[r2SCAN] Ti₄VPd [No. 12], neutral Pd monovacancy (v_Pd), Pd-rich: energy of formation with atoms fixed at their unrelaxed positions = 3.17 eV, ΔM_net = 0.0 μ_B
[r2SCAN] Ba5Pt2O9 [P321], neutral Pt vacancy, site 2d at 1/3 2/3 0.9, Pt-rich: energy of formation with atoms fixed at their unrelaxed positions = 6.73 eV, ΔM_net = 4 μ_B